h-BN (P63/mmc), B on N's site next to B on N's site, at the measured lattice, charge -2, atom: B with 4 B at 1.58 to 1.90 Å, part of the defect | HSE06 ΔSCF on r2SCAN geometries (remark: such values missed their lab check, which had only other elements) | B 1s core-level shift (CLS) referenced to the ideal bulk crystal -7.10 eV
AlN(10-10) passivated with one OH group on every outermost Al and one H atom on every outermost N, band of the Al-O stretch of OH bonded to Al (mixed with the bend of OH bonded to Al; motion of the slab's own bonds; 4 modes per cell) at the reacting site before the step O-H* + MoO2Cl2 → O-MoO2Cl* + HCl, supercell cross-section 0.9 nm² | r2SCAN+rVV10 | lowest harmonic normal-mode frequency within the band 758 1/cm | max. harmonic freq. in the band 792 1/cm
step N2H4* + O* → NH2NH* + OH* on Ru(10-15) with a preadsorbed O coverage of 8.9 nm⁻², cell cross-section 1.35 nm^2 | optB88-vdW//rev-vdW-DF2 (remark: the same calculation in rev-vdW-DF2 missed its lab check on clean surfaces' barriers; the layer rearranges into a higher form than its reference, and a lower one may exist; the search may have missed a lower arrangement of the layer) | activation barrier with respect to the separately adsorbed reactants 0.39 eV | reverse reaction barrier with respect to separately adsorbed products 0.39 eV | ΔEa,app (covered − clean), with gas-phase reference states 0.76 eV
decomposition of CH3CH(CH3)OH* to CH3CH(CH3)O* + H* over Rh(111) in the presence of coadsorbed cyclopentadienyl (Cp) at 1.9 nm⁻², cell cross-section 1.57 nm^2 | harmonic transition-state theory on rev-vdW-DF2 (remark: this method missed its lab check on clean surfaces' barriers; any barrier to entering the layer is left out; may be too fast, as any rise to the separated fragments isn't counted) | decadic logarithm of the reactive sticking coefficient at 300 °C in the absence of blocking by the layer -1.5
H-decorated V_O near the interface between Al2O3 and Al0.25Ga0.75N(0001), a-Al2O3/Al0.25Ga0.75N(0001) Ga-face, interface 1, 0.8 Å into the a-Al2O3 | HSE06 (remark: one site in one model; a nearby site is lower; a lower state of another sort isn't counted; a lower structure may be missing; the passivant doesn't stay bonded at the defect; not checked against measurements) | H binding energy, EF at the top of the Al0.25Ga0.75N valence band, reference interstitial H 4.8 Å into amorphous Al2O3, positive when bound -1.10 eV
aqueous conversion of [La(C6H5O2)(H2O)7]²⁺ (dodecahedral, singlet, ligand bound by 1 phenolic O, protonated at phenolic O) to [La(C6H5O2)(H2O)6]²⁺ (square antiprismatic, singlet, ligand bound by 1 phenolic O and 1 phenolic OH, protonated at coordinated phenolic O), balanced by liquid water; ligand, in any protonation state: catecholate | ωB97M-V/SMD//B3LYP-D4 with 12 explicit outer waters and a learned potential's vibrations (remark: not checked against measurements; unsure by about 10 kJ/mol) | standard Gibbs energy change at 25 °C 6.0 kJ mol⁻¹
OH-covered wurtzite ZnO(0001) with 5.6 bridging OH groups per nm², reaction O-H* + ZrCp(NMe2)3 → O-Zr(C5H5)(NMe2)2* + HNMe2 (first ligand exchange), periodic surface cell, 1.08 nm² | HSE06-D3(BJ)//r2SCAN+rVV10 (remark: r2SCAN+rVV10 missed its lab check on barriers; other bonds change too; the path ends above the lowest product, and the step's own rise may be far lower; the polar slab has an unscreened field) | overall reaction barrier, maximum energy rise from any state to a subsequent state, including product desorption 0.36 eV
gaseous EtOH, name: ethanol | binary-encounter-Bethe (BEB) theory on G0W0 levels//ωB97X-D3(BJ) (remark: this method missed its lab check) | maximum total electron-impact ionization cross section 7.91 Å²